| Compound | Symmetry | System | Functional | Remark | Result |
|---|---|---|---|---|---|
| Si (silicon) | - | Au–N complex (Au(Si)–N(Si)), charge -1, Cs symmetry, local vibrational mode: the highest of 2 | DFT-r2SCAN | - | Δω_harm (¹⁴N → ¹⁵N at the defect N) -17.3 1/cm |
| beta-silicon nitride | - | C–Ge complex (C(Si)–Ge(Si)), charge +1, C1 symmetry, local vibrational mode: the highest of 2 | DFT-r2SCAN | - | harmonic isotopic shift Δν relative to ¹²C on ¹³C labeling of the defect's C atom -30.9 1/cm; harmonic ¹⁴N → ¹⁵N isotope shift for an N atom 1.38 Å from the defect C atom -7.4 1/cm |
| quartz (silica) | P3₂21 | As–H complex (As(Si)–Hᵢ), charge 0, C1 symmetry, local vibrational mode: the 2nd highest of 4, in a phonon gap | DFT-r2SCAN | its lab check passed, but had no case like this | Δω_harm (H→D at the defect) -29.2 1/cm; harmonic H/D frequency ratio with the defect's H replaced by D 1.030 |
| InGaZnO₄ (IGZO) | P2/m | N–Si complex (N(O)–Si(Ga)), Ga and Zn ordered in rows, charge +2, C1 symmetry, local vibrational mode: the 3rd highest of 3 | DFT-r2SCAN | its lab check passed, but had no case like this | harmonic vibrational frequency shift on substituting ³⁰Si for the defect's ²⁸Si -1.3 1/cm; Δω_harm (¹⁴N → ¹⁵N at the defect N) -5.3 1/cm |